First-principles data

## amorphous SiO2 with 4.1 OH per nm², etch step (*O)3Si(OH) + H2O(g) + H2O(g) → (*O)2Si(OH)2 + *OH + H2O(g) (H2O breaking the Si-O back bond, with a second H2O as the proton's relay), at a site where one Si atom starts bonded to O at 1.59, O at 1.61, O at 1.64, O at 1.65 Å, 1.45 nm² cell
ωB97M-V//r2SCAN+rVV10 with a CCSD(T) cluster correction results
remark: not checked against measurements; a better way to the gas may need less; one patch of a glass that a learned potential made; one site of one small amorphous model; the surface is metastable, as it has a lower form
desorption energy of the gaseous product: 0.68 eV

## Si(100)-(2×1), with one Cl on each dimer atom, etch step (*Si)2(*SiCl)SiCl → the surface without it + SiCl2(g) (SiCl2 leaving, with its neighbour's Cl; biaxially strained by -2%), 1.14 nm² cell
r2SCAN+rVV10 results
remark: this method missed its lab check on desorption; for the first to leave a perfect terrace; the product is barely a minimum
desorption energy of the gaseous product: 0.49 eV